| formula | case | method | result |
|---|---|---|---|
| [Au(CH$_3$N$_5$)(OH)(H$_2$O)$_2$]²⁺ complex in water | square planar, singlet, ligand bound by 1 ring N, protonated at ring N; ligand, in any protonation state: 5-aminotetrazolate | B3LYP-D4/C-PCM with no outer waters | Au–N_ring bond distance 1.993 Å; bond length R(Au–OH) 1.950 Å; minimum Au–O(H2O) bond distance 2.043 Å; maximum Au–O(water) bond length 2.074 Å |
| [Au(C$_6$H$_5$N$_3$)(H$_2$O)$_3$]³⁺(aq) | square planar, singlet, ligand bound by 1 ring N, protonated at ring N; ligand, in any protonation state: benzotriazole | B3LYP-D4/C-PCM with no outer waters | Au–N_ring bond distance 1.982 Å; minimum Au–O(H2O) bond distance 2.014 Å; maximum Au–O(water) bond length 2.041 Å |
| [Au(C$_2$H$_3$N$_3$)(OH)(H$_2$O)$_2$]²⁺ complex in water | square planar, singlet, ligand bound by 1 ring N, protonated at ring N; ligand, in any protonation state: 1,2,4-triazole | B3LYP-D4/C-PCM with no outer waters | Au–N_ring bond distance 1.986 Å; bond length R(Au–OH) 1.947 Å; minimum Au–O(H2O) bond distance 2.048 Å; maximum Au–O(water) bond length 2.075 Å |